First-principles data

## amorphous oxide with a metal composition of In:Ga:Zn = 2:1:3, O vacancy (charge +1; the missing O was bonded to 3 In and 1 Zn; nearest metals In at 2.3 Å, In at 2.4 Å, Zn at 2.5 Å, In at 2.8 Å and Ga at 3.0 Å)
r2SCAN meta-GGA results
remark: not checked against measurements; a learned potential made the glass; this form is never the stable one in HSE06
overall ESR hyperfine broadening from In, Ga and H nuclei (standard deviation σ): 487.4 mT
square root of the second central moment of the full EPR spectrum due to In, Ga and H hyperfine interactions without the nucleus contributing most: 5.0 mT
effective fraction of the ~160-atom cell over which the spin is delocalised (participation ratio): 0.041

## clean TiN(100), C atom (bonded to 2 H, C and Ga) of intact adsorbed GaEt3, surface concentration Γ = 0.86 nm⁻²
r2SCAN+rVV10 results
r(C-H): 1.10 Å
carbon–carbon bond length: 1.53 Å
r(C-Ga): 2.00 Å
height relative to the topmost heavy atom of the surface before adsorption: 3.0 Å

## bare Pt(111), reaction Mo(NMe2)4 → Mo(NMe2)3* + NMe2* (Mo(NMe2)4 = tetrakis(dimethylamido)molybdenum), 1.07 nm² cell
rev-vdW-DF2//r2SCAN+rVV10 results
remark: not checked against measurements; its electronic state is in doubt; other bonds change too
energy of the adsorbed products relative to the separated reactants, with surface annealing: -3.35 eV

## Mo(CO)₂(ads) on Mo(321)
rev-vdW-DF2 results
shortest Mo(adsorbate)–Mo(surface) bond length: 2.61 Å
minimum bond length from adsorbed-species carbon to surface molybdenum: 2.08 Å
minimum bond length from adsorbed-species oxygen to surface molybdenum: 2.14 Å
d<sub>max</sub>(Mo-C) within the adsorbate: 2.42 Å
Mo-O bond length of the adsorbed species: 2.09 Å
d<sub>max</sub>(C-O) within the adsorbate: 1.41 Å

## alpha-Al2O3 [R-3c], Si on Al's site next to a vacancy of O, in its lowest form at each charge
r2SCAN meta-GGA results
remark: not checked against measurements
ΔV<sub>rel</sub> (q = +1, E<sub>F</sub> = E<sub>V</sub>): -2.7 Å³
relaxation volume (charge state +1, electron reservoir at the CBM): 5.2 Å³
strain derivative of the defect formation energy, dE_f/dε, for biaxial tension in the (001) plane, q = +1, E<sub>F</sub> at the VBM: 160 meV/%
dE_f/dε for uniaxial stress ∥ [100] (ε > 0 in tension, q = +1, E<sub>F</sub> = E<sub>VBM</sub>, min. over orientations): 36 meV/%
max. dE_f/dε over orientations (uniaxial stress ∥ [100], tensile ε > 0, q = +1, E<sub>F</sub> = E<sub>VBM</sub>): 72 meV/%

## Cl on O's site in free-standing monolayer BiOCl
HSE06 hybrid DFT results
lowest-energy charge state for a mid-gap Fermi level: 1 e
highest stable charge state: 1 e
lowest stable charge state: -1 e

## gas-phase reaction CHCl3 → CHCl2 + Cl
ωB97M(2)//PBE0-D3(BJ) results
bond dissociation enthalpy (BDE) at 298 K: 310.5 kJ/mol

## (CH<sub>3</sub>)<sub>3</sub>CN(ads) on W(110), 1.14 nm² of surface per periodic cell
rev-vdW-DF2 results
Φ at 3.5 adsorbates per nm²: 3.28 eV
q<sub>Bader</sub> per adsorbate (average, 3.5 nm⁻²): -1.00 e

## [Cu(HS)(H<sub>2</sub>O)] dissolved in water, linear, singlet; ligand, in any protonation state: sulfide
B3LYP-D4/C-PCM with 12 explicit outer waters results
mean bond length from Cu to HS: 2.170 Å
mean Cu–O(water) bond distance: 1.940 Å
number of solute–outer water hydrogen bonds with the solute as donor: 2
number of hydrogen bonds accepted from outer-sphere water molecules: 4

## gas-phase reaction BiH2(NEtMe) → BiH3 + MeN=CHMe
transition-state theory on ωB97M-V//PBE0-D3(BJ) results
remark: not checked against measurements
log10(k∞/s⁻¹) at 200 °C: -14.3
log10(k∞/s⁻¹) at 300 °C: -9.4
log10(k∞/s⁻¹) at 400 °C: -6.0

## wet-chemical oxidation of the Si-H bond in SiH<sub>2</sub>F-H with an aqueous H<sub>2</sub>O<sub>2</sub> solution, stepwise oxidation mechanism, 3 additional explicit waters, etchant concentration 1 mol/L
DLPNO-CCSD(T)/CBS//B3LYP-D4 plus ωB97M-V/SMD solvation results
remark: this method missed its lab check; no saddle was found, so a constrained structure stands in for it; in ωB97M-V/SMD it lies below a neighboring minimum, so is no barrier from that side
Gibbs free energy of the first transition state (Si-O bond formation) relative to the separated reactants at 25 °C: 27.1 kJ/mol

## wet-etch step in which HF in water breaks the Si-C bond of the SiC or SiCO model cluster Si(OH)<sub>3</sub>-CH<sub>2</sub>SiH<sub>3</sub>, 1 M etchant, +3 explicit H2O, dissociative route
LC-ωPBE-D3(BJ)/SMD//B3LYP-D4 results
remark: this method missed its lab check
relative Gibbs energy of the pre-reactive complex (25 °C, separated reactants as zero): 17.2 kJ/mol
G(TS1) − G(separated reactants) for H transfer at 25 °C: 157.5 kJ/mol
free energy of INT1 (bond still intact) relative to isolated reactants at 25 °C: 157.1 kJ/mol
relative Gibbs free energy of intermediate 2 at 25 °C (bond broken and not replaced, separated reactants = 0): 125.1 kJ/mol
ΔG(separated reactants → product complex) at 25 °C: -73.5 kJ/mol

## O-precovered Ru(0001) (0.25 ML, hcp sites, 2×2), surface Ru atom (bonded to H and 9 Ru, and to B of the adsorbate; 1.2 Å below the adsorbate-free surface's top heavy atom) beside intact adsorbed BH3, surface concentration Γ = 0.99 nm⁻²
RPBE ΔSCF on r2SCAN+rVV10 geometries results
remark: its lab check passed, but had no case like this; at best metastable, as a reacted form is lower
Ru 3d5/2 core-level binding energy relative to E<sub>F</sub> (calibrated against one experimental peak): 279.73 eV
ΔBE(Ru 3d5/2) vs. the substrate peak: -0.26 eV

## a free-standing (001) film of 6 cation layers cut from monoclinic (P21/c) HfO2, 2×1 cell, bare, doped with 1 La for Hf and 1 interstitial H per 53 Å² cell, dopants in the outermost cation layer
r2SCAN+rVV10 results
remark: this method missed its lab check
seg. energy w.r.t. mid-film (negative means favorable): -3.532 eV per La

## H-elimination step cyclo[CH(O)CH<sub>2</sub>CH<sub>2</sub>CHCHCH<sub>2</sub>CH<sub>2</sub>CH]* → cyclo[CCH(O)CH<sub>2</sub>CH<sub>2</sub>CHCHCH<sub>2</sub>CH<sub>2</sub>]* + H* on an Ir(111) slab
rev-vdW-DF2 results
remark: this method missed its lab check
barrier height from the adsorbed reactant to the transition state: 0.22 eV

## gaseous SnMe3(NHtBu), name: (tert-butylamido)trimethyltin
ωB97M-V without VV10//ωB97X-D3(BJ) results
remark: not checked against measurements
isotropic static electronic polarizability: 20.3 Å³

## a-HfO<sub>2</sub> slab with 6.7 surface OH per nm², reaction C6H11* + H2 → C6H12 + H* at a full inhibitor layer of 3-hexyne (bound by hexyne + H* → C6H11*; 2.5 per nm²), supercell area 1.19 nm², p<sub>gas</sub> = 10 Pa
transition-state theory on r2SCAN+rVV10 results
remark: this method missed its lab check on layers' densities and losses; a higher saddle may lie on the way; one patch of a glass that a learned potential made; with estimated vibrations
log10 A (s⁻¹), reaction from the adsorbed state, 250 °C: 11.7
decadic logarithm of the rate coefficient in s⁻¹ for reaction out of the adsorbed state at 250 °C: -16.1

## a-TiO<sub>2</sub> slab with 4.1 surface OH per nm², reaction [C6H6N]* + MoO2Cl2 → Cl* + [C6H6N]MoO2Cl at a full inhibitor layer of aniline (bound by aniline + OH* → C6H6N* + H2O; 2.7 per nm²), supercell area 1.46 nm², p<sub>gas</sub> = 10 Pa
transition-state theory on r2SCAN+rVV10 results
remark: not checked against measurements; an unconfirmed saddle; one patch of a glass that a learned potential made; with estimated vibrations
log10(net TOF / s⁻¹) at 250 °C, without competing reactions: 4.0
log10(net TOF / s⁻¹) at 400 °C, without competing reactions: 3.7
log10(net TOF / s⁻¹) at 550 °C, without competing reactions: 3.1

## bare Cu(111), B atom (bonded to 2 Cl, and to 2 Cu of the surface) of intact adsorbed BCl2, coverage 1.14 per nm²
RPBE ΔSCF on r2SCAN+rVV10 geometries results
remark: its lab check passed, but had no case like this
B 1s core-level binding energy relative to E<sub>F</sub> (calibrated against one experimental peak): 190.49 eV

## hexagonal InN, fluorine on the nitrogen site (F<sub>N</sub>), in the q = +2 charge state
HSE06 hybrid DFT results
on-site force constant of F along the softest direction: 2.2 eV/Å²
middle eigenvalue of the on-site force-constant matrix of F: 2.6 eV/Å²
on-site force constant of F along the stiffest direction: 2.6 eV/Å²

## chlorine substituting for oxygen in amorphous indium zinc oxide with In:Zn = 2:1, O site initially coordinated by four In (2.07, 2.15, 2.23, 2.52 Å), Fermi level at the CBM, chemical potentials from ½Cl<sub>2</sub> and ½O<sub>2</sub>
HISS results
remark: a learned potential made the glass; not checked against measurements; one site in one model; the ion has left its site, so it's more like an interstitial near a neutral vacancy; includes a lasting rearrangement of the glass
formation energy of the defect in the -1 charge state: 2.73 eV

## freestanding (001)-oriented ZrO<sub>2</sub> thin film 6 cation layers thick, cut from the ferroelectric orthorhombic Pca2_1 phase, polar c axis, 2 F⁻ adsorbed on the positive surface and 2 O replaced by F on the negative surface per 27 Å² cell, faces labeled by the as-cut polarization
r2SCAN+rVV10 results
remark: not checked against measurements; the film left that phase as it relaxed, and what it became depends on the search
surface excess energy per unit area, averaged over the top and bottom surfaces and referenced to the crystal and free HF and H<sub>2</sub>O at 0 K: -0.047 J/m²
E<sub>rel</sub> w.r.t. bulk monoclinic P21/c, HF(g) and H<sub>2</sub>O(g) at 0 K: 21.6 meV per cation
vacuum level (VL) offset of the +P face with respect to the −P face: 0.00 eV

## AuAl<sub>2</sub> [Fm-3m, No. 225], at stoichiometry
r2SCAN + transition-state theory with r2SCAN vibrations results
remark: this method missed its lab check on diffusion in compounds; a lower path may exist
diffusion activation energy Q of Au for net transport, not tracer diffusion, at 300 °C: 2.88 eV
log10 of the mass-transport (non-tracer) diffusion coefficient of Au in cm²/s at 100 °C: -40.2
log10 of the mass-transport (non-tracer) diffusion coefficient of Au in cm²/s at 300 °C: -26.7
log10 of the mass-transport (non-tracer) diffusion coefficient of Au in cm²/s at 400 °C: -22.9
pre-exponential term D<sub>0</sub> of Au diffusion (net transport, not tracer): 0.05 cm²/s
activation volume for net-transport (non-tracer) diffusion of Au: -0.01 atomic volumes

## 4H-SiC [P6<sub>3</sub>mc, No. 186], pair made of an interstitial nitrogen atom and an interstitial nitrogen atom (N<sub>i</sub>–N<sub>i</sub>), 4H polytype, charge -1, spin 1/2, about C1 symmetry, nucleus: Si with 4 C at 1.90 to 1.99 Å and 1 N at 1.97 Å, 1.97 Å from the atom with the most spin
PBEsol on HSE06 geometries results
remark: this charge is never the stable one
net spin within the atom's Voronoi cell: 0.012 electrons

## AlHI* → AlH* + I* on the Al-terminated θ-CuAl<sub>2</sub>(001) surface
rev-vdW-DF2 results
remark: this method puts whole depositions too far uphill
ΔE of reaction with adsorbates at infinite separation: -0.05 eV

## Ni_4 on Si(111) terminated with 1 ML CH<sub>3</sub>, counted as one CH<sub>3</sub> per top Si atom, lowest-energy isomer identified, without surface reaction
rev-vdW-DF2 results
remark: the same calculation in r2SCAN+rVV10 missed its lab check; may include a change of the surface itself; an atom lies within the surface; the program warned about an electronic state; the flat form isn't level
energy released per atom on forming the adsorbed cluster from free gas-phase atoms (positive if exothermic): 4.01 eV

## hydrogen-passivated Si<sub>0.5</sub>Ge<sub>0.5</sub>(100)-2×1 surface (one H on each dimer atom), Ga atom (in C2H6Ga; bonded to 2 C, and to Ge of the surface) of reacted GaMe3 (split into C2H6Ga (on Ge) and CH3 (on Si)), surface concentration Γ = 0.82 nm⁻²
HSE06 ΔSCF on r2SCAN+rVV10 geometries results
remark: not checked against measurements; one random arrangement of the alloy; other products may be lower
Ga 2p3/2 core-level shift with respect to Ga bound to 3 C in gaseous Ga(CH3)3: -1.13 eV

## a-Si<sub>3</sub>N<sub>4</sub> with 4.3 NH<sub>2</sub>/nm² and 4.3 NH/nm², reaction RuCpEt(CO)2 → RuC9H10O2* (in which the surface's Si-N bond parts; RuCpEt(CO)2 = dicarbonyl(cyclopentadienyl)(ethyl)ruthenium) at a full inhibitor layer of acetic acid (bound by AcOH + NH2* → C2H3O2* + NH3; 4.3 per nm²), less one molecule per cell,, supercell area 1.16 nm², p<sub>gas</sub> = 10 Pa
transition-state theory on ωB97M-V//r2SCAN+rVV10 results
remark: not checked against measurements; its edge-sharing tetrahedra may be unusually reactive; one patch of a glass that a learned potential made; the product can fall back, so it assumes a further step that takes 1 s; the slab has a lower form; with estimated vibrations
log10(net TOF / s⁻¹) at 150 °C, without competing reactions: -10.5
log10(net TOF / s⁻¹) at 250 °C, without competing reactions: -9.1
log10(net TOF / s⁻¹) at 350 °C, without competing reactions: -9.2

## methylated amorphous SiO<sub>2</sub> as a model for SiOCH, with 2.8 Si–CH<sub>3</sub> nm⁻² and 1.4 OH nm⁻², (1-ethyl-1,4-cyclohexadiene)(ethylbenzene)ruthenium adsorbed on a full inhibitor layer of butylphosphonic acid (bound by BuPO3H2 + OH* → PC4H10O3* + H2O; 0.7 per nm²), cell footprint 1.45 nm²
transition-state theory on rev-vdW-DF2//r2SCAN+rVV10 results
remark: not checked against measurements; one patch of a glass that a learned potential made; the slab may have a lower form; with estimated vibrations
Arrhenius activation energy of molecular desorption at 250 °C: 0.73 eV
150 °C rate constant for desorption as the intact molecule, as log10(k/s⁻¹): 10.3
250 °C rate constant for desorption as the intact molecule, as log10(k/s⁻¹): 12.0

## gas-phase reaction CH3CHCO → CH3CH + CO
ωB97M-V//PBE0-D3(BJ) results
remark: not checked against measurements
enthalpy of reaction at 298 K: 311.1 kJ/mol

## a 5-layer stack of WSe2 in AbA CaC BcB CbC BcB stacking, sites lettered from the bottom, anions in capitals
rev-vdW-DF2 results
remark: not checked against measurements
vertical distance between the adjacent surface atomic planes of layers 1 and 2, counted from the bottom: 3.186 Å
vertical distance between the adjacent surface atomic planes of layers 2 and 3, counted from the bottom: 3.187 Å
vertical distance between the adjacent surface atomic planes of layers 3 and 4, counted from the bottom: 3.179 Å
vertical distance between the adjacent surface atomic planes of layers 4 and 5, counted from the bottom: 3.178 Å

## aqueous conversion of [Co(H3SiO4)(H2O)5]²⁺ (octahedral, singlet, ligand bound by 1 O, protonated at O ×3) to [Co(H3SiO4)(H2O)5]²⁺ (octahedral, quintet, ligand bound by 1 O, protonated at O ×3), ligand, in any protonation state: silicate
ωB97M-V/SMD//B3LYP-D4 with 12 explicit outer waters and a learned potential's vibrations results
remark: not checked against measurements; unsure by about 10 kJ/mol
standard Gibbs energy difference (products − reactants) at 25 °C: 25.0 kJ/mol